First-principles data

Crystal, Symmetry, System, Functional, Remark, ⁸⁹Y Fermi contact coupling a_iso [MHz], Anisotropic ⁸⁹Y hyperfine parameter b (A∥ = a + 2b) [MHz]
cubic Y2O3, Ia-3, "N on O's site next to N on O's site, charge +3, spin 1/2, about C1 symmetry, nucleus: Y with 5 O at 2.13 to 2.29 Å and 1 N at 2.58 Å, 2.58 Å from the atom with the most spin", PBEsol on HSE06 geometries, the isotropic part lacks core polarization, -10.2, -1.57